formula, symmetry, system, method, remark, result
hexagonal Sn4C2TeSe, #187, pressurized to 6 GPa, DFT-LDA, doubtful, density of states N(E) averaged over approximately E_F ± 0.2 eV 0.379 states/eV per atom
tetragonal GaTi3, #139, +2% biaxial strain parallel to (001), r²SCAN-L, -, density of states N(E) averaged over approximately E_F ± 0.2 eV 0.944 states/eV per atom; average Fermi velocity 2.349 10⁵ m/s
A15 V3Ge, Pm-3n, -, TM, -, density of states N(E) averaged over approximately E_F ± 0.2 eV 1.478 states/eV per atom
monoclinic PtTiTaSe6, #8, pressurized to 0.5 GPa, TM, -, density of states N(E) averaged over approximately E_F ± 0.2 eV 0.523 states/eV per atom
tetragonal RuCaBa2S6, #87, -, DFT (PBEsol), -, density of states N(E) averaged over approximately E_F ± 0.2 eV 0.471 states/eV per atom
trigonal NiCo2TiSi5, #156, -, DFT (PBEsol), -, density of states N(E) averaged over approximately E_F ± 0.2 eV 0.380 states/eV per atom
Si4Se5S, C2/m, -, hybrid DFT (HSE06), -, density of states N(E) averaged over approximately E_F ± 0.2 eV 0.187 states/eV per atom
monoclinic SnGe, #12, -0.8% biaxial strain parallel to (001), DFT (r2SCAN), -, "density of states N(E) averaged over approximately E_F ± 0.2 eV 0.013 states/eV per atom; total energy per atom referenced to zero strain 1.422 meV/atom; average in-plane normal stress (+ tensile, − compressive) -0.891 GPa"
hexagonal PbZnMg, #194, -, DFT (r2SCAN), -, density of states N(E) averaged over approximately E_F ± 0.2 eV 0.363 states/eV per atom
La4Pb2O, I4/mmm, -, DFT (PBEsol), "doubtful: the average over energy may be far from the value at the Fermi level itself, and can even change the other way", density of states N(E) averaged over approximately E_F ± 0.2 eV 1.186 states/eV per atom
tetragonal Mo4NbTa3, #123, -, DFT (PBEsol), -, density of states N(E) averaged over approximately E_F ± 0.2 eV 0.638 states/eV per atom
ZrPd8, I4/mmm, -, DFT (PBEsol), -, density of states N(E) averaged over approximately E_F ± 0.2 eV 0.934 states/eV per atom; G_H 68.86 GPa; modulus of elasticity (Hill average) 185.1 GPa; C11 313.8 GPa; C12 110.5 GPa; C13 170.9 GPa
tetragonal In2ZnRh4Fe, #123, -, DFT (r2SCAN), -, density of states N(E) averaged over approximately E_F ± 0.2 eV 0.199 states/eV per atom; spin polarization near E_F -24.88 %; largest local spin magnetic moment μ_spin 3.499 Bohr magnetons; orbital magnetic moment μ_L of the most magnetic species 0.064 Bohr magnetons
monoclinic Ti2CoTe4, #12, -, r²SCAN+rVV10, -, density of states N(E) averaged over approximately E_F ± 0.2 eV 0.726 states/eV per atom
L12 Pt3Co, -, uniaxial strain ε = +0.75% along [110], BEEF-vdW, doubtful, density of states N(E) averaged over approximately E_F ± 0.2 eV 1.392 states/eV per atom; average Fermi velocity 3.064 10⁵ m/s; spin polarization near E_F -40.26 %; total energy per atom referenced to zero strain 0.580 meV/atom
tetragonal IrTi, #123, uniaxial strain ε = +0.8% along [110], HSEsol, -, density of states N(E) averaged over approximately E_F ± 0.2 eV 0.594 states/eV per atom; average Fermi velocity 5.764 10⁵ m/s; total energy per atom referenced to zero strain 0.632 meV/atom; axial stress under uniaxial loading (tensile positive) 1.624 GPa
tetragonal Ni2PdLu3, #123, -, DFT (r2SCAN), -, density of states N(E) averaged over approximately E_F ± 0.2 eV 0.538 states/eV per atom
rhombohedral AlIn2TiO6, #146, +2% biaxial strain parallel to (0001), r²SCAN-L, -, density of states N(E) averaged over approximately E_F ± 0.2 eV 0.429 states/eV per atom; spin polarization near E_F 91.34 %; largest local spin magnetic moment μ_spin 0.708 Bohr magnetons
monoclinic Sc3S4, #12, -, DFT (PBEsol), -, density of states N(E) averaged over approximately E_F ± 0.2 eV 0.283 states/eV per atom
tetragonal Al8W, #139, -, r²SCAN+SOC, -, density of states N(E) averaged over approximately E_F ± 0.2 eV 0.450 states/eV per atom
TaNb3Mo3Al, R3, -, DFT-LDA, -, density of states N(E) averaged over approximately E_F ± 0.2 eV 0.623 states/eV per atom
orthorhombic Ir3FeNb2, #65, -, r²SCAN+rVV10, -, density of states N(E) averaged over approximately E_F ± 0.2 eV 0.469 states/eV per atom; spin polarization near E_F -29.09 %; largest local spin magnetic moment μ_spin 2.469 Bohr magnetons
tetragonal HgCaGe, #129, -, hybrid DFT (HSE06), -, density of states N(E) averaged over approximately E_F ± 0.2 eV 0.167 states/eV per atom
tetragonal Li4Au, #87, -, DFT (PBEsol), -, density of states N(E) averaged over approximately E_F ± 0.2 eV 0.360 states/eV per atom; G_H 12.91 GPa; modulus of elasticity (Hill average) 33.97 GPa; C11 44.98 GPa; C12 21.75 GPa; C13 24.19 GPa